First-principles data

| Crystal | Space group | System | Method | Remark | Result |
|---|---|---|---|---|---|
| orthorhombic Si₂CN₄ | Aea2, #41 | Zn incorporated on the C sublattice (ZnC) | hybrid DFT (HSE06) | - | d_min(Zn–N), q = -2 1.73 angstrom; Zn displacement from the ideal lattice site, charge state -2 0.71 angstrom |
| m-HfO₂ | - | pair made of Zr incorporated on the Hf sublattice and Sc incorporated on the Hf sublattice (ZrHf–ScHf), charge 0, spin 1/2, about C1 symmetry, nucleus: O with 3 Hf at 2.04 to 2.18 Å, 2.71 Å from the atom with the most spin | r²SCAN on HSE06 geometries | in a test radical the isotropic part was over 25% off the all-electron value | isotropic ¹⁷O HFCC -13.2 MHz; A_dip(¹⁷O) (A∥ = A_iso + 2A_dip) -11.7 MHz |
| gaseous NbO2Br | - | name: bromodioxoniobium | binary-encounter-Bethe (BEB) theory on G0W0 levels//ωB97X-D3(BJ) | not checked against measurements | maximum of the total ionization cross section σ_ion(E) for electron collisions 11.7 Å²; electron energy at the peak of the ionisation cross section 78 eV |
| amorphous InGaZnO4 | - | reaction Zn-O + H2S → Zn-SH + H-O of one molecule with one Zn-O bond, at one 2 Å bond picked for a low transition state, with the attacked Zn bonded to 4 O, and the leaving O to 1 Ga, 2 Zn and 1 In at angles of 111°, 120° and 122° to the bond, in the product | r²SCAN+rVV10 | a learned potential made the glass; other bonds change too; the molecule falls apart with next to no barrier | distance between the attacked Zn and the leaving O 3.26 angstrom; Zn–S_mol distance at the attacked Zn 2.50 angstrom; interatomic distance between the reacting molecule's S and the migrating H 2.72 angstrom; distance of the transferred hydrogen atom from the leaving oxygen atom 1.01 angstrom |
| Ge | Fd-3m | interstitial B at the 30° Shockley partial, Burgers vector 1/6⟨112⟩, line along ⟨110⟩, glide plane (111), core structure: glide set, with its core atoms paired along the line, one defect per 16.1 Å of line | HSE06 on r²SCAN geometries | not checked against measurements; an electronic state is unsure | most stable charge state at the dislocation core with the Fermi level at mid-gap -1 e; thermodynamically stable defect charge state in bulk, midgap Fermi level 1 e; bulk defect level (+1/-1) above E_v 0.51 eV |
| interstitial C near the interface of SiO2 on 4H-SiC(1-100) | - | 0.6 Å into the amorphous SiO2 from interface 2, bonded to 1 O + 1 Si at charge +2, bonded to 3 Si at charge -2, Fermi level at the VBM of 4H-SiC, against graphite | DFT (r2SCAN) | one site in one model; includes a wider rearrangement of the stack; its rebonding leaves an atom further out short of a bond; the defect moves or rebonds away from this site; not checked against measurements | formation energy, charge state -2 9.87 eV |
| near-interface V_Ga for SiO₂ on polar-face GaN | - | 3.3 Å into the GaN from interface 1, the Ga face, (0001), of GaN against SiO2, at a site bonded to 4 N, Fermi level at the VBM of GaN, against α-Ga | hybrid DFT (HSE06) | one site in one model; the defect moves or rebonds away from this site; a hybrid's energy for a metal is a doubtful reference; not checked against measurements | formation energy, charge state +3 4.99 eV; formation energy, charge state +2 5.78 eV |
| bilayer of GaSe-type Ga2SeTe (Te-Ga-Ga-Se from the bottom) on ZrSe2 in AbC BaaB stacking | - | sites lettered from the bottom, anions in capitals, strained to a common lattice | HSE06-D3(BJ) on r²SCAN+rVV10 geometries | not checked against measurements | out-of-plane potential difference (top minus bottom, in vacuum) -332.2 mV |